Calculated properties

According to PBEsol, LaCmBr3Cl3 in P-6, no. 174 (superlattice with a 1 + 1 repeat) (remark: doubtful) has a CBM effective mass of 8.67 mₑ.
At the PBEsol+D3(BJ) level, zinc-blende SZn in F-43m, no. 216 shows a CBM effective mass of 0.17 mₑ. When it is measured, the electron mass is 0.34 m_e (zincblende, average mass at zone centre).
According to r²SCAN, CuInSSe in Pmm2, no. 25 (superlattice with a 1 + 1 repeat) (remark: doubtful: the gap is so narrow that the bands may be inverted) has a CBM effective mass of 0.07 mₑ.
At the HSE06 level, ordered Si0.5Ge0.5S2 in I-4, no. 82 (superlattice with a 1 + 1 repeat) shows a CBM effective mass of 1.06 mₑ.
According to GLLB-SC, BaBi2CaH2Zn2 in Pm, no. 6 (superlattice with a 1 + 1 repeat) has a CBM effective mass of 0.04 mₑ.
At the PBEsol level, Al2AsPRb2 in P2/c, no. 13 (superlattice with a 2 + 2 repeat) shows a CBM effective mass of 0.39 mₑ.
According to TASK, Al2LaO6Y in P4/mmm, no. 123 (superlattice with a 1 + 1 repeat) has a CBM effective mass of 0.55 mₑ.
At the r²SCAN level, BaGaNbO6Sr in R-3m, no. 166 (superlattice with a 2 + 2 repeat) (remark: doubtful) shows a CBM effective mass of 1.46 mₑ.
According to LDA+SOC, LaGaTeSe in Pm (2 + 2 superlattice) (remark: doubtful) has a CBM effective mass of 0.61 mₑ.
According to PBEsol, Bi2VSbO8 in I-4 (1 + 1 superlattice) (remark: doubtful) has a CBM effective mass of 3.06 mₑ.
According to r²SCAN, Al2Ga2SSe3Te2 in Cm, no. 8 (superlattice with a 1 + 1 repeat) has a CBM effective mass of 0.35 mₑ.
At the mBJ level, AgAl2CuO4 in R-3m, no. 166 (superlattice with a 1 + 1 repeat) shows a CBM effective mass of 0.94 mₑ.
According to HSE06+D3, ClH2I3LuY in P3m1, no. 156 (superlattice with a 2 + 2 repeat) has a CBM effective mass of 1.14 mₑ.
At the TM level, GeO4Ti in I41/amd, no. 141 shows a CBM effective mass of 3.12 mₑ.
At the PBEsol level, CsAlAsH in P3m1 shows a CBM effective mass of 0.18 mₑ.
According to rev-vdW-DF2, Ge4SeSTe2 in Pm (1 + 1 superlattice) (remark: doubtful: the gap is so narrow that the bands may be inverted) has a CBM effective mass of 0.17 mₑ.
At the optB88-vdW level, Pt3Rb2Se4 in Fmmm, no. 69 shows a CBM effective mass of 0.67 mₑ.
At the LDA level, S4SnTi in P-4m2, no. 115 (superlattice with a 2 + 2 repeat) (remark: doubtful: the gap is so narrow that the bands may be inverted) shows a CBM effective mass of 0.41 mₑ.
At the r²SCAN level, CdS6Zn5 in R3, no. 146 shows a CBM effective mass of 0.19 mₑ.
At the PBEsol level, Na2O3Si in Cmc21, no. 36 shows a CBM effective mass of 0.47 mₑ.
At the HSE06 level, AsSbSiZn in I212121, no. 24 (superlattice with a 1 + 1 repeat) shows a CBM effective mass of 0.11 mₑ.
According to EV93, ordered AlSb0.5As0.5 in Cmmm, no. 65 (superlattice with a 1 + 1 repeat) (remark: doubtful) has a CBM effective mass of 0.22 mₑ.
At the r²SCAN level, CsLuTe2 in R-3m, no. 166 shows a CBM effective mass of 0.43 mₑ.
At the PBEsol level, BiIn2O6Y in P-6m2, no. 187 (superlattice with a 2 + 2 repeat) shows a CBM effective mass of 0.47 mₑ.